DFT results

When H2 adsorbed on Ni-terminated δ-Ni2Si(100) (axes b < a < c) precovered with 2.9 PF3 per nm² (1.05 nm² cell) is calculated with rev-vdW-DF2, the nearest-neighbour H_ads–Ni_surf distance is 1.63 Å and the intra-adsorbate H–H bond length is 0.84 Å.